Calculated properties

cubic Y2SrO4 [Fd-3m, #227] | BLYP | electron effective mass m*: 0.44 m0
rhombohedral GaInSTe [R3m, #160], two-dimensional crystal, number of layers: 1 | r2SCAN+D3(BJ)-ATM+SOC | electron effective mass m*: 0.21 m0
Ba3RaTe4 [Pm-3m] | DFT (r2SCAN) | electron effective mass m*: 0.39 m0
monoclinic InSb3SeSTe4 [Pm, #6] | r2SCAN+D3(BJ) (remark: doubtful) | electron effective mass m*: 0.30 m0
tetragonal Al2SiSe [I-42d, #122] | HSE03 | electron effective mass m*: 0.35 m0
tetragonal ZnNa2SiSe4 [I-4, #82] | DFT (PBEsol) | electron effective mass m*: 0.21 m0
Zr3Pd3GeSi2 [Imm2] | DFT (PBEsol) (remark: doubtful) | electron effective mass m*: 0.69 m0
monoclinic Bi2ScSbSe6 [Cm, #8] | DFT-LDA | electron effective mass m*: 0.28 m0
rhombohedral WIn3O3F3 [R3, #146] | rSCAN | electron effective mass m*: 0.57 m0
rhombohedral SiC [R3m, #160] | TASK | electron effective mass m*: 0.33 m0; vs lab value: SiC (alpha, wurtzite, P63mc): electron mass = 0.6 m_e (300 K)
HgAl2Ga2Sb4Te [Pm] | DFT (PBEsol) (remark: doubtful: the gap is so narrow that the bands may be inverted) | electron effective mass m*: 0.03 m0
orthorhombic Al5AsSb4 [Imm2, #44] | r2SCAN+rVV10 | electron effective mass m*: 0.37 m0
Na3Bi3ZrS8 [R-3m] | DFT (PBEsol) | electron effective mass m*: 0.41 m0
trigonal InSiTe3 [P-31m, #162], two-dimensional crystal, thickness of 3 layers | r2SCAN+D4 | electron effective mass m*: 0.28 m0
W2SeTe3 [P2/m], sheet, 1 layer | DFT (r2SCAN) | electron effective mass m*: 0.35 m0
trigonal CoS2O6F2 [P-3, #147], two-dimensional crystal, number of layers: 1 | DFT (r2SCAN) | electron effective mass m*: 7.10 m0
orthorhombic LuYCl3F3 [Fmm2, #42] | DFT (r2SCAN) | electron effective mass m*: 0.82 m0
monoclinic ZnCsI3 [C2/m, #12] | DFT (PBEsol) | electron effective mass m*: 0.32 m0
hexagonal Ga4BaO7 [P63/m, #176] | DFT (r2SCAN) | electron effective mass m*: 0.31 m0
monoclinic Li2NaCs2Br5 [C2/m, #12] | WC | electron effective mass m*: 0.34 m0
tetragonal B4P3As [I-42m, #121] | DFT (r2SCAN) (remark: doubtful) | electron effective mass m*: 0.30 m0
monoclinic AsS2 [C2, #5], two-dimensional crystal, thickness of 2 layers | r2SCAN+D3(BJ) | electron effective mass m*: 1.33 m0
Cs3RbAu2P2 [Pm] | DFT (r2SCAN) | electron effective mass m*: 0.42 m0
NbV3O10 [Pm] | r2SCAN+D3(BJ) (remark: doubtful) | electron effective mass m*: 1.65 m0